Computed values

We ran HSE06 on SrPdH6 (R-3m) and found that its calculated band-gap energy is 2.7 eV.

When Ba2P (Fm-3m, No. 225) is calculated with HSE06, the electronic DOS in a window of about ±0.2 eV centered on the Fermi energy is 0.473 states/eV per atom, the average Fermi velocity is 4.860 10⁵ m/s, the polycrystalline shear modulus in the Voigt-Reuss-Hill approximation is 13.89 GPa, the E_VRH is 36.21 GPa, the elastic constant C11 is 63.98 GPa and the elastic constant C12 is 14.03 GPa.

When V2SiSb3 (P-4m2, No. 115) is calculated with r2SCAN-L, the formation energy per atom is 0.0 eV atom⁻¹.

When TiPt2 (Cmcm, No. 63) is calculated with LDA (remark: doubtful: it includes the strain energy of another functional's geometry), the formation energy per atom is -0.9 eV atom⁻¹.

We ran PBEsol on PdCu2Sn2 (P-6m2, No. 187) and found that its minimum optical phonon frequency ω_min at the Γ point (imaginary modes negative) is 38.82 cm^-1.

When ZrRhCoAl (F-43m, No. 216) is calculated with r2SCAN (remark: not the ground state), the formation energy per atom is -0.8 eV atom⁻¹.

When Hf2ZnNi3Al2 (P-4m2, No. 115) is calculated with PET-OMat-S (machine-learned potential), the polycrystalline shear modulus in the Voigt-Reuss-Hill approximation is 42.04 GPa, the E_VRH is 115.1 GPa, the elastic constant C11 is 215.0 GPa, the elastic constant C12 is 97.82 GPa, the elastic constant C13 is 125.8 GPa and the elastic constant C33 is 182.3 GPa.

We ran PBEsol on Sn4GeSi3 (Pmm2, No. 25) and found that its formation energy per atom is 0.1 eV atom⁻¹.

We ran SevenNet-l3i5 (machine-learned potential) on TiNb2Mn3 (P4/mmm, No. 123) (-0.5% [100] uniaxial strain) and found that its strain energy is 0.153 meV per atom and its uniaxial stress σ (positive in tension) is -0.715 GPa.

When NbRu2Ni (P4/mmm, No. 123) is calculated with HSE03, the calculated band-gap energy is 0.0 eV.

When LaLuS2 (R-3m, No. 166) is calculated with SevenNet-l3i5 (machine-learned potential) (remark: without LO-TO splitting), the maximum zone-center phonon frequency (no LO-TO splitting) is 299 cm^-1.

When seleninyl difluoride (SeOF2) (P21/m, No. 11) (at a pressure of 3 GPa) is calculated with HSE06+D3 (remark: without LO-TO splitting), the maximum zone-center phonon frequency (no LO-TO splitting) is 1050 cm^-1.